DFT results

Crystal & System & Functional & Remark & Removal energy (at the easiest site found, with any ligands taken from the surface) [eV] \\
\hline
initially unpassivated aluminum (111) surface with chlorine adsorbed to an areal density of 7.3 atoms/nm² & removal of one surface atom as AlCl3(g), 0.83 nm² supercell & r2SCAN+rVV10 & not checked against measurements; a rebuilt layer, which a real surface needn't reach; an upper bound & 1.35 \\
fluorinated wurtzite ZnO(0001), with 5.6 bridging F per nm², after adsorbing 0.9 HF per nm² & removal of one surface atom as ZnF2(g), 1.08 nm² cell & HSE06//r2SCAN+rVV10 & not checked against measurements; a rebuilt layer, which a real surface needn't reach; an upper bound; the polar slab has an unscreened field & 3.68 \\
initially bare Cu(100), after adsorbing 3.9 I per nm² & removal of one surface atom as CuI(g), 1.01 nm² cell & RPBE//r2SCAN+rVV10 & not checked against measurements; an upper bound & 2.97 \\
F-exchanged OH,H-co-terminated Si(100)-(2×1) (one OH and one H per dimer, every OH on the same side of the row) with 2.5 OH per nm² converted to F & removal of one surface atom as SiF2(g), 1.18 nm² supercell & r2SCAN+rVV10 & not checked against measurements; an upper bound & 5.21 \\
hydroxylated monoclinic HfO2(-111), with 2.3 terminal OH and 2.3 bridging OH per nm², after adsorbing 4.6 HCl per nm² & removal of one surface atom as H2O(g), 1.31 nm² cell & HSE06//r2SCAN+rVV10 & not checked against measurements; an upper bound & 1.27 \\
initially bare diamond(100), with symmetric dimers (2×1), after adsorbing 11.9 F per nm² & removal of one surface atom as CF2(g), 1.01 nm² cell & rev-vdW-DF2//r2SCAN+rVV10 & not checked against measurements; an upper bound; r2SCAN+rVV10's magnetism here may be an artefact & 7.45 \\
restructured bare (010) surface of β-Ga$_2$O$_3$ following adsorption of 7.3 molecules of HBr per square nanometer & removal of one surface atom as GaBr3(g), 1.37 nm² supercell & rev-vdW-DF2//r2SCAN+rVV10 & not checked against measurements; a rebuilt layer, which a real surface needn't reach; an upper bound & 1.08 \\
initially bare amorphous InGaZnO4, after adsorbing 6.0 HCl per nm² & removal of one surface atom as InCl3(g), 1.16 nm² cell & HSE06//r2SCAN+rVV10 & not checked against measurements; a rebuilt layer, which a real surface needn't reach; an upper bound; one patch of a glass that a learned potential made & 2.53 \\